First-principles data

N on O's site in amorphous InGaZnO4 of low density (5.53 g/cm³) (at an O site originally bonded to Ga at 1.88 Å, Zn at 1.96 Å, Zn at 2.03 Å, Zn at 2.12 Å) was studied in r2SCAN (remark: a learned potential made the glass; not checked against measurements, and a related check on crystals missed; a single hole may be bound too weakly; one site in one model; includes a lasting rearrangement of the glass), where its (+1/0) level's depth below the conduction band minimum equals 0.30 eV, its (0/-1) level's depth below the conduction band minimum equals 0.75 eV, its (+1/0) level relative to the valence band maximum equals 0.92 eV and its (0/-1) level relative to the valence band maximum equals 0.47 eV.
A freestanding (110) thin film (t = 1.17 nm) of gold (Fm-3m, No. 225) (8 ML, T = 300 K, I ∥ [001]) was studied in PBEsol on rescaled r2SCAN geometries (remark: not checked against measurements), where its Sharvin conductance per width GSh/W at a Fermi-level offset of -0.2 eV equals 11.3 G₀/nm, its Sharvin conductance per width GSh/W at a Fermi-level offset of -0.1 eV equals 11.3 G₀/nm, its Sharvin conductance per width GSh/W at a Fermi-level offset of +0.1 eV equals 10.8 G₀/nm and its Sharvin conductance per width GSh/W at a Fermi-level offset of +0.2 eV equals 11.2 G₀/nm.
Within HSE06, interstitial vanadium (V, which isn't a vacancy) in diamond cubic Si (Fd-3m) (charge +1, spin 2, about D2d symmetry, nucleus: Si with 4 Si at 2.35 to 2.41 Å and 1 V at 2.74 Å, 2.74 Å from the atom with the most spin, mean of 4 alike) (remark: the ground state is unsure; the isotropic part lacks core polarization) is found to have a ²⁹Si isotropic hyperfine coupling constant of 5.45 MHz and an anisotropic HF interaction constant b for ²⁹Si (defined by A∥ = a + 2b) of -2.18 MHz.
A platinum dopant on a gallium site in wurtzite gallium(III) nitride (P6_3mc, No. 186) (spin magnetic moments of 3 and 2 μB in charge states 0 and -1, respectively) was studied in HSE06 (remark: the carrier changes its orbital on the way; such barriers missed their lab check, and real ones can be far lower), where its Marcus barrier height for electron trapping at the defect with charge 0 equals 0.02 eV, its height of the crossing point above the initial-state minimum in the configuration coordinate diagram, hole capture at q = -1 equals 1.51 eV and its Marcus barrier height for hole trapping at the defect with charge -1 equals 1.36 eV.
Within scalar-relativistic LDA, an isolated system of one neutral sodium atom and one neutral lanthanum atom (zero of energy at infinitely separated atoms, lowest electronic state obtained) (remark: not checked against measurements) is found to have a potential energy of interaction with the atoms 0.5 Å apart of 1132.3 eV, a potential energy of interaction with the atoms 0.6 Å apart of 665.4 eV, a potential energy of interaction with the atoms 0.7 Å apart of 402.1 eV, a potential energy of interaction with the atoms 0.8 Å apart of 244.5 eV, a potential energy of interaction with the atoms 0.9 Å apart of 153.5 eV and a potential energy of interaction with the atoms 1 Å apart of 100.8 eV.
Within transition-state theory on r2SCAN+rVV10, MoF6 adsorbed on a full inhibitor layer of pyridine (bound by pyridine → C5H4N* + ½ H2; 4.5 per nm²), less one molecule per cell, on TiN(100) (clean surface) (at a gas pressure of 10 Pa, in a 1.78 nm² simulation cell) (remark: not checked against measurements; it binds more strongly between the inhibitors; its electronic state is in doubt; the adsorbed precursor is ionized, so this holds only at about one per cell; with estimated vibrations) is found to have a log10 of the equilibrium fractional coverage by the intact molecule at 400 °C, ignoring reactions of 0.0.
the Langmuir–Hinshelwood step AlF(a) + H(a) → Al(a) + HF(a) on the (111) face of Rh was studied in optB88-vdW//rev-vdW-DF2 (remark: the same calculation in rev-vdW-DF2 missed its lab check; only an estimate, as no saddle converged; the top lies below the separated reactants or products), where its energy barrier measured from the isolated adsorbed reactants equals 2.29 eV.
Within ωB97X-D3(BJ), gaseous BCl2(AsH3) (name: (arsine)dichloroboron) is found to have a central atom–ligand distance d(B–Cl) of 1.777 Å, a distance between B and As of 1.982 Å, an As–B–Cl angle of 115 deg and an angle subtended at B by two Cl atoms of 122 deg.
A Zn atom (bonded to 4 O; 3.46 Å from the defect) at an O vacancy holding one H (charge +1; as H on metal; the missing O was bonded to 2 In and 2 Zn; nearest metals Zn at 1.9 Å, In at 2.1 Å, In at 2.3 Å, Zn at 2.9 Å and Zn at 3.5 Å) in amorphous oxide of In and Zn in the atomic ratio 1:2 was studied in r2SCAN (remark: such values missed their lab check; a learned potential made the glass), where its QCC C_Q for Zn-67 equals 28.3 MHz and its electric field gradient asymmetry parameter equals 0.57.
Within transition-state theory on rev-vdW-DF2//r2SCAN+rVV10, the reaction H* + H* → H2(g) (recombinative desorption) with one atom from each of two neighbouring top atoms that aren't dimerised (GeH-H and GeH-H) on H-covered Si(001)-2×1, with its top two layers of Ge (2.36 nm² cell) (remark: r2SCAN+rVV10 missed its lab check on barriers; a lower path may exist) is found to have a log10 of k in 1/s for the activated step at a temperature of 400 °C of 1.0, a log10 of k in 1/s for the activated step at a temperature of 600 °C of 4.1, a log10 of k in 1/s for the activated step at a temperature of 800 °C of 6.0 and a log10 of k in 1/s for the activated step at a temperature of 1000 °C of 7.4.
A vacancy of B next to interstitial H in h-BN (P63/mmc) (at the measured lattice, charge 0, spin 1, about C2v symmetry) was studied in r2SCAN on HSE06 geometries, where its combined contribution of all boron atoms to the net spin magnetisation equals 0.03 electrons, its combined contribution of all hydrogen atoms to the net spin magnetisation equals 0.08 electrons and its combined contribution of all nitrogen atoms to the net spin magnetisation equals 1.89 electrons.
Within r2SCAN, w-GaN:Sc with Sc at 41.7% of cation sites ((0001) thin film under +3% biaxial strain, one quasirandom Ga28Sc20N48 supercell) (remark: not checked against measurements) is found to have an ε⊥(0) relative to c at fixed strain of 11.73 and a κ33 (static, fixed strain) of 17.33.
Sb on Te's site in alpha-TeO2 (P41212) (in the growth that favours it most, with chemical potentials relative to the elements of -1.32 eV for Sb and 0 eV for Te) was studied in r2SCAN with HSE06 band edges (remark: not checked against measurements), where its energy of formation for net charge +1 with the electron chemical potential at the VBM equals 0.25 eV, its energy of formation for net charge -1 with the electron chemical potential at the VBM equals 2.70 eV and its defect formation energy at mid-gap equals 0.62 eV.
the gas-phase reaction WO2F2 → WO2F + F was studied in ωB97M(2)//PBE0-D3(BJ), where its ΔrH(298 K) equals 579.2 kJ mol⁻¹.
Within HISS, a silver interstitial defect in 4H-carborundum (net spin moment: 1 μB for charge 0, 0 μB for charge -1, metastable defect configuration for charge 0) (remark: one charge is never the lowest (negative U); such barriers missed their lab check, and real ones can be far lower) is found to have a classical electron-capture energy barrier from the crossing of the configuration-coordinate curves, initial charge 0 of 0.47 eV, a Marcus barrier height for electron trapping at the defect with charge 0 of 0.31 eV and a Marcus barrier height for hole trapping at the defect with charge -1 of 2.05 eV.
Within HSE06, substitutional tin in alpha-germanium (each chemical potential set to the energy per atom of the pure element) (remark: an unsure finite-size correction; not checked against measurements) is found to have a defect formation energy at mid-gap of 0.32 eV, a most stable charge state with the Fermi level at midgap of 0.00 e and an energy of formation for net charge 0 with the electron chemical potential at the VBM of 0.32 eV.
Within r2SCAN+rVV10, an unsupported ultrathin film of rutile-phase TiO2 (P42/mnm) consisting of 10 cation planes parallel to (001) ((2×2) surface cell of 84 Å², 4 H2O adsorbed per side) (remark: not checked against measurements; these methods wrongly put other TiO2 phases below rutile) is found to have an energy above the bulk rutile polymorph (P42/mnm) plus free H2O at 0 K of 123.1 meV per cation.
Within optB88-vdW//r2SCAN+rVV10, Mo(CO)6 adsorbed on a full inhibitor layer of butanoic acid (bound by nPrCOOH + OH* → C4H7O2* + H2O; 3.4 per nm²) on amorphous SiO2 with 4.1 OH/nm² (A = 1.45 nm² per cell) (remark: not checked against measurements; one patch of a glass that a learned potential made; the slab has a lower form) is found to have a non-dissociative adsorption energy (negative if bound) of -0.74 eV.
the gas-phase reaction BHI2 → BHI + I was studied in r2SCAN+rVV10//PBE0-D3(BJ) (remark: not checked against measurements), where its ΔrH(298 K) equals 330.6 kJ mol⁻¹.
the gas-phase abstraction MoH2Cp2 + O → MoHCp2 + OH was studied in ωB97X-D3(BJ), where its Hirshfeld charge of Mo in the first product equals 0.36 e, its r(O–H) for the bond formed in the second product equals 0.98 Å, its Mayer bond order between the newly bonded O and H atoms in the second product equals 0.99 and its partial atomic charge of oxygen in the second product (Hirshfeld method) equals -0.17 e.
An iodine dopant on a sulfur site in 2H-tungsten disulphide (P6_3/mmc, No. 194) was studied in r2SCAN+rVV10 with HSE06 band edges (remark: this method missed its lab check on levels), where its zero-phonon transition energy for hole capture by the q = 0 defect equals 1.17 eV, its Franck-Condon shift dFC for capture of a hole by a center of charge 0 equals 0.07 eV and its emission linewidth at 300 K for hole capture by the 0 charge state equals 0.14 eV.
(In, H) co-doped rutile TiO2 (2 Ti-site In and 2 interstitial H in 8 f.u.) (lowest arrangement found, stress-free, space group Ima2) was studied in PBEsol (remark: not checked against measurements), where its softest optical mode frequency at Γ (26 atoms per cell, LO-TO splitting not included) equals 72 1/cm and its highest long-wavelength optical phonon frequency (26-atom cell, no longitudinal-transverse splitting) equals 3490 1/cm.
Within r2SCAN on rescaled PBEsol geometries, a freestanding (0001) thin film (t = 1.39 nm) of cobalt metal (P6_3/mmc, No. 194) (7 ML, T = 300 K, I ∥ [1-100]) (remark: not checked against measurements) is found to have a Sharvin conductance per width GSh/W at a Fermi-level offset of -0.2 eV of 16.9 G₀/nm, a Sharvin conductance per width GSh/W at a Fermi-level offset of -0.1 eV of 18.3 G₀/nm, a Sharvin conductance per width GSh/W at a Fermi-level offset of +0.1 eV of 20.0 G₀/nm and a Sharvin conductance per width GSh/W at a Fermi-level offset of +0.2 eV of 19.2 G₀/nm.
Within PBEsol, Nb5Si3B (P6_3/mcm, No. 193) (r²SCAN geometry) is found to have a specific Sharvin conductance, (0001) plane of 0.505 ×10¹⁵ S/m², a specific Sharvin conductance, (10-10) plane of 0.442 ×10¹⁵ S/m², a specific Sharvin conductance, (11-20) plane of 0.442 ×10¹⁵ S/m² and a specific Sharvin conductance, (10-11) plane of 0.478 ×10¹⁵ S/m².